Computed values

PET-MAD-S 1.6 (machine-learned potential) run on SrMg₂Cu₂Sn₂ (space group R3̄m, no. 166) finished: stiffness matrix element C44 = 29.25 GPa, Poisson's ratio (Hill) = 0.228, aggregate compressional wave velocity V_P = 4.232 km/s, aggregate shear-wave velocity V_S = 2.511 km/s, Debye temperature from elastic constants = 294.3 K
r²SCAN run on Fe₆Pt₅Ni (space group Immm, no. 71) finished: magnetic moment = 1.8 μB/atom
LDA run on ScZrIn(100) slab (space group I4mm, no. 107), thickness t = 6.6 Å (remark: doubtful: it includes the strain energy of another functional's geometry) finished: surface energy = 1.7 J/m^2
PET-OMat-S (machine-learned potential) run on YCuMo2O8 (space group P-1) finished: K_0 = 85 GPa
r²SCAN+D3(BJ)+SOC run on Sb2AsS2 (space group C2/m), sheet, 3 layers finished: ionization potential = 4.5 eV
PBEsol+DMFT run on Cs₂PdSb₂(010) slab (space group Cmcm, no. 63), thickness t = 7.5 Å finished: maximum dynamically screened moment of a d shell in the paramagnetic state = 0.004 μB, largest instantaneous d-shell magnetic moment = 0.631 μB
r²SCAN run on Ca₂Zn₃Ga₄Sn (space group P4̄m2, no. 115), neutral Zn vacancy (VZn) (5-fold site), 30 atoms per supercell finished: DOS near E_F (about ±0.4 eV) = 0.292 states/eV per atom
r²SCAN run on Mo2Zn9Al3 (space group P-3m1), neutral Al-on-Mo antisite, 42-atom cell finished: DOS near E_F (about ±0.4 eV) = 0.234 states/eV per atom
SevenNet-0 (machine-learned potential) run on Ta₃Nb₄Mn(110) slab (space group P4/mmm, no. 123), thickness t = 11.3 Å finished: surface energy = 2.3 J/m^2
GGA-PBEsol run on SrYAu₂Zn₂ (space group P3̄m1, no. 164) finished: K_0 = 64 GPa
GGA-PBEsol run on MnPd₄Cu₄(110) slab (space group I4/mmm, no. 139), thickness t = 11.1 Å finished: mean distance to the closest neighbouring atom = 2.534 Å, slab thickness between the outermost nuclei = 9.126 Å, shortest interatomic distance = 2.514 Å
optB88-vdW run on M'-YTaO4 (space group P2/c), Ca substituting for Y, 1 in 4 (remark: doubtful: it includes the strain energy of another functional's geometry) finished: energy of substitution = 4.0 eV
HSE06 run on RhNi (space group I41/amd), (100) surface, 5.4 Å film finished: theoretical VBM–CBM gap = 0.0 eV
GGA-PBEsol run on Cu3Au-type Ni₃In, substitutional Sb impurity at the In site (SbIn), sublattice concentration 1/8 finished: DOS near E_F (about ±0.4 eV) = 1.128 states/eV per atom, net magnetic moment of the simulation cell (spin only) = 4.114 μB, maximum local spin moment = 0.199 μB
r²SCAN+SOC run on CsHIF₇ (space group P1̄, no. 2), substitutional K impurity at the Cs site (KCs), sublattice concentration 1/4 (remark: doubtful: it includes the strain energy of another functional's geometry) finished: energy of substitution = 0.3 eV
GGA-PBEsol run on Nb₃Se₄ (space group P6₃/m, no. 176), substitutional Lu impurity at the Nb site (LuNb), sublattice concentration 1/12 finished: energy of substitution = -1.3 eV